Sc2O2S in P-3m1 (ε_[0001] = -3%, uniaxial) was studied in r2SCAN meta-GGA, where its strain averaged over the two transverse directions equals 0.880 %.
Mg2K2Si2O7 in P-31m (at 1.5 GPa) was studied in SevenNet-0+D3(BJ) (machine-learned potential) (remark: without LO-TO splitting), where its top zone-centre optical mode equals 912 cm^-1.
Within HSE06 hybrid DFT, HgNaKF6 in P312 is found to have a ΔHf of -1.65 eV atom⁻¹.
Within PBEsol+SOC, MnCuAs in P4/nmm (-1% isotropic strain within the (001) plane) (remark: not the ground state) is found to have a magnetization M of 0.89 μB per atom.